Calculated properties

At the one-shot HSE06 on r2SCAN+rVV10 orbitals and geometries level, anatase TiO2 (101) (bulk I41/amd, free-standing slab, 4 cation layers) ((2×1) cell, 2 NH3(ads)/39 Å² on each side) (remark: not checked against measurements; these methods wrongly put other TiO2 phases below rutile) shows an energy relative to bulk rutile (P42/mnm) and isolated NH3 at 0 K of -102.1 meV per cation and an energy of the parent bulk crystal relative to bulk rutile (P42/mnm) of -90.5 meV per cation.